Simulation summary

Task: estimate the r²SCAN result for Ba2InBS5 (Pmc21).
Answer: mean atomic volume 26.3 Å3/atom

Task: estimate the HSE06 result for Li2SrP4O12 (C2, monoclinic).
Answer: magnetization M 0.00 Bohr magnetons per atom

Q: What does r²SCAN+rVV10 give for AuTlAs (P21/c, monoclinic)?
A: The incompressibility is 43 GPa.

Task: estimate the PBE result for Ta2RhB2 (P4/mnc, tetragonal).
Answer: mean atomic volume 12.0 Å3/atom